First-principles data

Compound  Symmetry  Functional  Result  experimental value
PaMnRu₂  R-3m, rhombohedral  r²SCAN  density 11.48 g/cm³; energy above competing phases 16 meV/atom; cohesive energy 5.90 eV/atom; states at Fermi level 0.52 per eV per atom  -
CaSmNi₂Ga₂  P4mm, tetragonal  r²SCAN  density 6.32 g/cm³; energy above competing phases 45 meV/atom; states at Fermi level 0.70 per eV per atom  -
HfTa2ZnC2  P63/mmc  r²SCAN  density 12.71 g/cm³; energy above competing phases 81 meV/atom; cohesive energy 7.14 eV/atom; states at Fermi level 0.36 per eV per atom  -
bismuth selenide bromide (BiSeBr)  P-3m1, trigonal  rev-vdW-DF2  density 6.45 g/cm³; energy above competing phases -19 meV/atom  BiSeBr (Pnma): density = 6.94 g/cm³ (298 K, X-ray)